Computed values

HgP2 in P63/mmc by LDA (remark: doubtful: it relaxed to a cell whose proportions differ from the given one's by over 8%) => density of electronic states g(E) within roughly 0.2 eV on either side of the Fermi level 0.169 states/eV per atom
Y3Ga in Pm-3m by LDA => density of electronic states g(E) within roughly 0.2 eV on either side of the Fermi level 1.164 states/eV per atom, Fermi-surface average of vF 3.003 10⁵ m/s
Al6 Sc1 Y2 in P6/mmm, hexagonal, in the Y₂ScGa₆ lattice by TM (remark: doubtful: it relaxed to a cell whose proportions differ from the given one's by over 8%) => density of electronic states g(E) within roughly 0.2 eV on either side of the Fermi level 0.415 states/eV per atom
Co1 Ir1 Nb1 Ru1 in Pmmm, orthorhombic, (001)-plane biaxial strain: +1.6% by PBEsol => density of electronic states g(E) within roughly 0.2 eV on either side of the Fermi level 0.824 states/eV per atom, Fermi-surface average of vF 4.168 10⁵ m/s, E(ε) − E(0) 9.564 meV per atom, mean in-plane stress σ∥ (positive = tensile) 6.884 GPa
Al1 P3 in R3̄m, rhombohedral by LDA => density of electronic states g(E) within roughly 0.2 eV on either side of the Fermi level 0.098 states/eV per atom
Zr2Ag3 in P4/nmm, +2% biaxial strain in the (100) plane, other dimensions held by PBEsol => density of electronic states g(E) within roughly 0.2 eV on either side of the Fermi level 0.632 states/eV per atom, E(ε) − E(0) 11.70 meV per atom, mean in-plane stress σ∥ (positive = tensile) 4.774 GPa
PdZn in C2/m by r2SCAN => density of electronic states g(E) within roughly 0.2 eV on either side of the Fermi level 0.255 states/eV per atom, Fermi-surface average of vF 9.457 10⁵ m/s
Ga1 Ta8 in I4/mmm, tetragonal by HSE06 => density of electronic states g(E) within roughly 0.2 eV on either side of the Fermi level 0.686 states/eV per atom
Sc3 Zr1 in P4/mmm, tetragonal by r2SCAN => density of electronic states g(E) within roughly 0.2 eV on either side of the Fermi level 1.482 states/eV per atom, Fermi-surface average of vF 2.324 10⁵ m/s, ħω_p (directional average) 3.407 eV, intraband plasma frequency ωp (E ∥ ab) 3.639 eV, c-axis Drude plasma frequency 2.887 eV, mean ρ0 × λ over crystal directions 12.33 10⁻¹⁶ Ω m²
YAg4Al in F-43m, on the lattice of YAg4In by HSE06 (remark: doubtful: the average over energy may be far from the value at the Fermi level itself, and can even change the other way) => density of electronic states g(E) within roughly 0.2 eV on either side of the Fermi level 0.135 states/eV per atom
Cu1 Mo2 Ti2 in I4/mmm, tetragonal by r2SCAN => density of electronic states g(E) within roughly 0.2 eV on either side of the Fermi level 0.943 states/eV per atom, ħω_p (directional average) 4.436 eV, intraband plasma frequency ωp (E ∥ ab) 4.919 eV, mean ρ0 × λ over crystal directions 9.256 10⁻¹⁶ Ω m², ρλ perpendicular to the c-axis 7.604 10⁻¹⁶ Ω m²
C2 La1 N1 Sc2 in P3̄m1, trigonal by r2SCAN => density of electronic states g(E) within roughly 0.2 eV on either side of the Fermi level 0.964 states/eV per atom
ordered Mo₀.₆₂₅W₀.₃₇₅ in P4/mmm, tetragonal, in the Ta₅W₃ lattice by vdW-DF-cx => density of electronic states g(E) within roughly 0.2 eV on either side of the Fermi level 0.545 states/eV per atom
ordered ZnSe₀.₅Te₀.₅ in Pmmn, orthorhombic by LDA => density of electronic states g(E) within roughly 0.2 eV on either side of the Fermi level 0.277 states/eV per atom
L12 titanium trialuminide in Pm3̄m, cubic, +1% axial strain in the [110] direction by GW (G₀W₀@PBE) => density of electronic states g(E) within roughly 0.2 eV on either side of the Fermi level 0.621 states/eV per atom, Fermi-surface average of vF 5.226 10⁵ m/s
ordered LaTe₀.₅S₀.₅ in P6₃/mmc, hexagonal by BEEF-vdW => density of electronic states g(E) within roughly 0.2 eV on either side of the Fermi level 0.429 states/eV per atom
Be1 N2 O1 Zn3 in P4/mmm, tetragonal by AM05 => density of electronic states g(E) within roughly 0.2 eV on either side of the Fermi level 0.070 states/eV per atom
AlTe in P63/mmc by rev-vdW-DF2 => density of electronic states g(E) within roughly 0.2 eV on either side of the Fermi level 0.304 states/eV per atom, Fermi-surface average of vF 8.405 10⁵ m/s, total-energy difference E − E_R3m 155.9 meV per atom
ScZrW4 in F-43m, -0.75% biaxial strain in the (111) plane by HSE06 => density of electronic states g(E) within roughly 0.2 eV on either side of the Fermi level 0.564 states/eV per atom, E(ε) − E(0) 2.330 meV per atom, mean in-plane stress σ∥ (positive = tensile) -2.827 GPa
Mo3 Ta1 W2 in P4mm, tetragonal, in the Ti₂TaMo₃ lattice by LDA => density of electronic states g(E) within roughly 0.2 eV on either side of the Fermi level 0.492 states/eV per atom
Pt3Zn in P4/mmm by rev-vdW-DF2 => density of electronic states g(E) within roughly 0.2 eV on either side of the Fermi level 0.967 states/eV per atom, Fermi-surface average of vF 4.017 10⁵ m/s
Ge1 Sb1 Te3 in R3m, rhombohedral by SCAN+rVV10 => density of electronic states g(E) within roughly 0.2 eV on either side of the Fermi level 0.490 states/eV per atom
Al1 La2 Pt2 in Immm, orthorhombic, in the La₂Ni₂Al lattice by r2SCAN => density of electronic states g(E) within roughly 0.2 eV on either side of the Fermi level 0.606 states/eV per atom
Ca1 Hg2 Mg2 in I4/mmm, tetragonal, in the CaMg₂Au₂ lattice by HSE06 => density of electronic states g(E) within roughly 0.2 eV on either side of the Fermi level 0.448 states/eV per atom